Simulation summary

1. GdEuCe₃Rb₇S₁₂ [P2]: r2SCAN+rVV10 ρ 4.06 g/cm^3, ΔE vs. competing phases 1 meV atom⁻¹, atomization energy per atom 4.54 eV atom⁻¹, electronic density of states at the Fermi level N(EF) 0.47 per eV per atom
2. Nb₄Sr₃O₁₂ [Pnma]: r2SCAN meta-GGA ρ 5.38 g/cm^3, ΔE vs. competing phases 14 meV atom⁻¹, atomization energy per atom 6.55 eV atom⁻¹, electronic density of states at the Fermi level N(EF) 0.21 per eV per atom
3. Na₂₄Cs₅ [I4̄3m]: r2SCAN meta-GGA ρ 1.45 g/cm^3, ΔE vs. competing phases 35 meV atom⁻¹, atomization energy per atom 0.97 eV atom⁻¹, electronic density of states at the Fermi level N(EF) 0.53 per eV per atom
4. Si2ON2 [Imm2]: r2SCAN meta-GGA ρ 2.78 g/cm^3, ΔE vs. competing phases 35 meV atom⁻¹, atomization energy per atom 6.15 eV atom⁻¹; vs expt.: Si2ON2 (sinoite, Cmc21): density = 2.84 g/cm³ (calculated density)